Calculated properties

We ran PBEsol on LuCuCoP2 in I-4m2 and found that its V/N is 13 Å³/atom.
We ran rVV10 on hexachlorobenzene (C6Cl6) and found that its V/N is 18 Å³/atom.
We ran MACE-MPA-0 (machine-learned potential) on Mn2FePtPd2 in P4mm ([110] axis strained uniaxially by +3%) (remark: not the ground state) and found that its V/N is 15 Å³/atom.
We ran HSE06 on Rh8Cu in I4/mmm and found that its V/N is 13 Å³/atom.
We ran PBEsol on Li10SiP2S12 in P42mc and found that its V/N is 19 Å³/atom.
We ran PBEsol on double perovskite Sr2AlTaO6 in Fm-3m ([110] axis strained uniaxially by +1%) and found that its V/N is 12 Å³/atom.
When MgZnSe2 in R3m ((10-10) in-plane biaxial strain of +1.6%) is calculated with r²SCAN, the V/N is 25 Å³/atom.
When LaFe4Al8 in I4/mmm is calculated with SevenNet-l3i5 (machine-learned potential), the V/N is 15 Å³/atom.
When Co5PbGe in P4/mmm is calculated with PBEsol, the V/N is 13 Å³/atom.
We ran LDA+U on LiVO3 in R-3 and found that its V/N is 9 Å³/atom.
We ran HSE06 on LaLuS3 in Pnma and found that its V/N is 24 Å³/atom.
When Hf2Nb2WC5 in R3m (at 1.5 GPa) is calculated with r²SCAN, the V/N is 11 Å³/atom.